Simulation summary

We ran r2SCAN on orthorhombic Y₂RhIrGa₂ (space group Pmc2₁, orthorhombic) and found that its interband ε2 (3 eV) is 13 and its interband ε2 (5 eV) is 7.8.

When orthorhombic Ca₂Pd₃Al₉ (space group Cmcm, orthorhombic) is calculated with r2SCAN, the interband ε2 (3 eV) is 20 and the interband ε2 (5 eV) is 5.8.